First-principles data

Si1−xGex (x = 0.1875)/Si heterostructure, strained to Si (001); HSE06 + spin-orbit coupling; electron barrier from the first layer into the second: -0.0546 eV; hole barrier from the first layer into the second: 0.197 eV; computed first layer's gap: 0.980 eV; computed second layer's gap: 1.12 eV
RuAs2 (101)/KCl (100); r2SCAN+rVV10; work of separation: 0.309 J/m²; shortest distance across: 3.19 Å; interface dipole: 0.979 eV
Cmcm InBr(111) on I-42d CuGaS2(110); r2SCAN+rVV10; work of separation: 0.505 J/m²; shortest distance across: 2.45 Å; interface dipole: -0.861 eV
P63/mmc NiAs(10-10) on Fm-3m Ag(111); r2SCAN+rVV10; work of separation: 1.71 J/m²; shortest distance across: 2.56 Å; contact potential: 0.483 eV